## Ni2AuAl [P4/mmm], on the lattice of Ni2AuGa
r²SCAN results
lowest optical phonon at the zone centre (negative if imaginary): 115.5 cm⁻¹

## CuRuSc2 [P4/mmm, tetragonal]
PBEsol results
density of states within about 0.4 eV of the Fermi level: 0.551 states/eV per atom
shear modulus (Hill average): 56.45 GPa
Young's modulus (Hill average): 147.6 GPa
highest zone-centre vibration of the computed cell: 271.4 cm⁻¹
energy of mixing from ScRu and ScCu in the Pm-3m structure: -49.36 meV/atom
Poisson's ratio (Hill average): 0.308

## CN3Ta2Ti2 [P3m1, trigonal]
r²SCAN results
volume: 10.5 Å³/atom

## Ga5InP5Sb [P3m1, trigonal], (0001) in-plane biaxial strain of +1.2%
r²SCAN results
lattice constant a: 4.021 Å
lattice constant c: 19.65 Å
density: 4.466 g/cm³
mean distance to the nearest neighbour: 2.409 Å
shortest distance from In to its first shell of neighbours: 2.508 Å
longest distance from In to its first shell of neighbours: 2.561 Å